amorphous Al2O3 at 7.2 OH per nm² with surface O-MoOCl3* formed via O-H* + MoOCl4 → O-MoOCl3* + HCl, reaction MoOCl3* + H2 → MoHOCl2* + HCl, A = 1.11 nm², P = 10 Pa by transition-state theory on r²SCAN+rVV10 (remark: not checked against measurements; one patch of a glass that a learned potential made; the slab has a lower form) => log10 of the net rate per site in s⁻¹, ignoring competing reactions (150 °C) -9.2, log10 of the net rate per site in s⁻¹, ignoring competing reactions (250 °C) -7.0, log10 of the net rate per site in s⁻¹, ignoring competing reactions (350 °C) -5.5, log10 of the net rate per site in s⁻¹, ignoring competing reactions (450 °C) -4.4
reaction ZrF(OH)3(g) → ZrF(OH)2(g) + OH(g) by B2GP-PLYP-D3(BJ)//ωB97X-D3(BJ) (remark: not checked against measurements) => bond dissociation energy at 0 K 5.45 eV
a free-standing (001) film of 6 cation layers cut from antipolar orthorhombic (Pbca) HfO2, indexed on a 10.0 × 5.2 × 5.0 Å cell, with 2 HF taken up on each face per 52 Å² cell by PBEsol on r²SCAN+rVV10 geometries (remark: not checked against measurements; sensitive to the arrangement of H) => magnitude of the difference between its faces' vacuum levels 0.00 eV
dissociative electron capture by gaseous C3F6 to give CF3CFCF + F⁻, parent molecule: hexafluoropropene by PBE0-D3(BJ)//ωB97X-D3(BJ) (remark: not checked against measurements) => thermochemical threshold energy at 0 K 2.11 eV
perovskite SrTiO3 with 4 Sr replaced by Ca in a supercell of 8 formula units, one quasi-random cell, (001) film at -2% biaxial strain, space group P42mc, pseudocubic axes a ≤ b by r²SCAN+rVV10 (remark: this method missed its lab check; the perovskite cell's tilts and polarity may come from its cation order; for one orientation of the dopants; the cell is polar, so this may be a frozen ferroelectric's response; r2SCAN+rVV10 missed a lab check of how strain shifts anatase's soft mode; omits the quantum motion that keeps real SrTiO3 non-polar) => soft-mode frequency along a 87 cm-1, soft-mode frequency along b 87 cm-1, soft-mode frequency along c 43 cm-1, soft-mode share of the ionic permittivity along a 0.26, soft-mode share of the ionic permittivity along b 0.26, soft-mode share of the ionic permittivity along c 0.45
loss of one Br atom from adsorbed MoOBr3 to the Mo(110) surface, leaving MoOBr2* and Br*, at a carbon precoverage of 8.9 atoms per nm², simulation cell of 1.12 nm² in the surface plane by harmonic transition-state theory on r²SCAN+rVV10//rev-vdW-DF2 (remark: the same calculation in rev-vdW-DF2 missed its lab check on clean surfaces' barriers; the surface itself rearranges; the layer rearranges into a higher form than its reference, and a lower one may exist; an adsorbed state may be short-lived; the layer rearranges into a lower form than its reference; the layer has a lower arrangement that the search missed; may include a further rebuilding of the surface) => log10 of the backward rate constant in s⁻¹ (300 °C, per site at unit coverages) 2.4
pair of neutral Si and Ru atoms in vacuum, most stable electronic state found, plus sign indicates excess positive charge on the Ru side by scalar-relativistic r²SCAN => dipole moment (1.1 Å apart) 2.40 D, dipole moment (1.2 Å apart) 1.25 D, dipole moment (1.3 Å apart) 0.39 D, dipole moment (1.4 Å apart) 0.05 D, dipole moment (1.5 Å apart) -0.27 D, dipole moment (1.6 Å apart) 0.21 D
rearranged form of bare β-Si3N4(0001), after replacing 0.7 N per nm² by 3 F each, reaction N(surface) + 3 HF(g) → 3 F(surface) + NH3(g), 1.50 nm² cell by rev-vdW-DF2//r²SCAN+rVV10 (remark: not checked against measurements; a rebuilt layer, which a real surface needn't reach; its edge-sharing tetrahedra may be unusually reactive) => mean reaction energy (from zero up to this coverage) -7.42 eV
low quartz (SiO2), B–F complex (B(Si)–F(i)), charge -1, spin 1/2, about C1 symmetry, nucleus: B with 3 O at 1.36 to 1.37 Å, part of the defect, 3.24 Å from the atom with the most spin by HSE06 (remark: in a test radical the isotropic part was over 25% off the all-electron value) => principal ¹¹B hyperfine value (smallest in size) -0.55 MHz, principal ¹¹B hyperfine value (middle in size) -0.65 MHz, principal ¹¹B hyperfine value (largest in size) 0.93 MHz, core-polarization part of the isotropic ¹¹B hyperfine coupling 0.00 MHz
gas-phase reaction CrCl → Cr + Cl by ωB97M(2)//PBE0-D3(BJ) => bond dissociation enthalpy at 298 K 381.3 kJ/mol
the reaction MoO2Br2(g) + 5/3 Si3H8(g) → MoSi2(s) + SiBr2(g) + 2 SiO(g) + 20/3 H2(g) by RPBE//rev-vdW-DF2 (remark: this method missed its lab check, putting depositions too far uphill) => electronic reaction energy 1.72 eV, reaction free energy with each gas at 1 bar (200 °C) -2.36 eV, reaction free energy with each gas at 1 bar (300 °C) -3.13 eV, reaction free energy with each gas at 1 bar (400 °C) -3.91 eV
clean Co(0001), ordered monolayer of the carboxylic acid C5H10O2 (R-COOH → RCOO* + ½ H2, R = butyl), 2-molecule cell, 5.44 molecules/nm² by r²SCAN+rVV10 on rev-vdW-DF2 geometries (remark: not checked against measurements; uncertain by about 0.2 μB) => change in the ferromagnetic slab's spin moment on coating 0.2 μB per molecule
wurtzite AlN (P63mc), interstitial Co by DD-RSH-CAM (remark: a lower state may be missing; less sure for a partly filled d or f shell; a charge may not be stable; this method missed its lab check) => transition level above valence band (+1/-2) 6.25 eV, transition level below conduction band (+1/-2) 0.15 eV
rutile MgF2 (P4_2/mnm, #136), Hf substitutional on Mg by HSE06 => emission width at 300 K (hole capture at charge +1) 0.82 eV
a-In–Ga–Zn–O with cation ratio In:Ga:Zn = 3:1:2, O atom (neighbours Ga at 1.85 Å (which has 4 O), Zn at 1.90 Å (4 O), Zn at 2.00 Å (4 O); 2.37 Å from the defect) at interstitial H (charge 0; as H on metal; nearest metals Zn at 1.9 Å, In at 2.0 Å, Ga at 2.6 Å, In at 2.9 Å and Zn at 3.0 Å) by LAK on r²SCAN geometries (remark: a learned potential made the glass; the structure isn't a minimum in HSE06; this form is never the stable one in HSE06) => isotropic ¹⁷O hyperfine coupling -25.7 MHz, principal ¹⁷O hyperfine value (smallest in size) -6.7 MHz, principal ¹⁷O hyperfine value (middle in size) -6.8 MHz, principal ¹⁷O hyperfine value (largest in size) -63.5 MHz
NiSi2 (Fm-3m, #225), C substitutional on Si by PBEsol (remark: not checked against measurements) => change in formation energy at a hydrostatic volume change of -1.5% -121 meV, change in formation energy at a hydrostatic volume change of +1.5% 116 meV, change in formation energy at -2% biaxial strain in the (001) plane -97 meV, change in formation energy at +2% biaxial strain in the (001) plane 93 meV, change in formation energy at -1% strain under uniaxial stress along [100] -12 meV, change in formation energy at +1% strain under uniaxial stress along [100] 14 meV
clean Ru(0001), surface Ru atom (bonded to 9 Ru, and to Cl and Mo of the adsorbate; level with the adsorbate-free surface's top heavy atom; one of 2 alike) beside the adsorbed product of the step MoCl4* → MoCl3* + Cl* (earlier: MoCl5 dissociates at its bond to Cl), areal coverage of 0.99 per square nanometer by RPBE ΔSCF on r²SCAN+rVV10 geometries (remark: its lab check passed, but had no case like this; the product may have lower forms) => core-level Ru 3d5/2 binding energy (from the Fermi level, calibrated to one measured line) 279.62 eV, core-level Ru 3d5/2 binding-energy shift (relative to the substrate's own line) -0.38 eV
wurtzite Ga0.75Sc0.25N with 8.33% B on the cation sublattice, unstressed single-domain crystal, disorder represented by a single Ga32Sc12B4N48 quasirandom cell by PBEsol (remark: the same calculation in r2SCAN+rVV10 missed its lab check) => piezoelectric constant d33 9.3 pm/V, piezoelectric constant d31 -3.7 pm/V, piezoelectric constant d15 -3.4 pm/V, piezoelectric constant d33,f of a clamped film (along c) 6.11 pm/V
clean Cu(111), tetrakis(tert-butoxo)hafnium adsorbed on a full inhibitor layer of aniline (bound by aniline → C6H6N* + ½ H2; 5.4 per nm²), lateral cell area: 1.48 nm² by r²SCAN+rVV10 => shortest distance from the molecule's H to an inhibitor's H 2.22 Å, height of the precursor's Hf above the undisturbed layer's top heavy atom 4.6 Å, net Bader charge of the adsorbed molecule 0.00 e
interstitial H in amorphous In-Zn oxide (In:Zn = 5:1), 174-atom sample no. 6, Fermi level at the conduction band minimum, against ½H2 by HSE06 (remark: a learned potential made the glass; not checked against measurements; includes a lasting rearrangement of the glass) => formation energy at the most stable site (charge -1, as a hydroxyl beside two trapped electrons) 0.73 eV
ZrO2 in non-crystalline form, one H2 molecule, lowest-energy solute site in one amorphous cell, centred 2.39 Å from the nearest atom of the solute-free host, minimum solute–host separation r(H–O) = 2.18 Å by PBE0-D3(BJ) on r²SCAN+rVV10 geometries (remark: not checked against measurements; a learned potential made the glass; for the intact gas, which may also react with the glass) => solution energy (from the free gas, negative if bound) -0.03 eV
clean W(110), C atom (in C3H9Si; bonded to 3 H and Si) of reacted SiHMe3 (split into C3H9Si (on W) and H (on W)), areal coverage of 0.88 per square nanometer by PBEsol ΔSCF on r²SCAN+rVV10 geometries (remark: not checked against measurements; other products may be lower) => core-level C 1s binding-energy shift (relative to C bonded to 3 H and Si in gaseous SiHMe3, after adding the adsorbate-free surface's work function) -1.25 eV
amorphous Ta2O5 with 4.7 OH per nm², HfCl4 adsorbed on a full inhibitor layer of trimethoxy(propyl)silane (bound by Si(nPr)(OMe)3 + H* → SiC5H13O2* + CH4O; 1.6 per nm²), 1.27 nm² cell by HSE06-D3(BJ)//r²SCAN+rVV10 (remark: not checked against measurements; one patch of a glass that a learned potential made; the slab has a lower form) => molecular adsorption energy (negative if bound) -1.64 eV
B3 AlSb by HSE06 => on-site force constant of Al (in any direction) 8.5 eV/Å²